DFT results

## Sr2Au3As (Fmmm)
DFT (PBEsol) results
density ρ: 9.56 g cm⁻³
energy relative to competing phases: 38 meV/atom
density of states at the Fermi level: 0.37 per eV per atom

## CrPb3O6 (P2_1/m)
r²SCAN+U results
magnetic moment: 0.00 Bohr magnetons per atom

## InGeS3 (R-3), (0001) surface
r²SCAN+rVV10 results
E_surf: 0.15 J/m2

## Sr3Mg2In (P-3m1)
DFT (r2SCAN) results
formation energy per atom: -0.23 eV/atom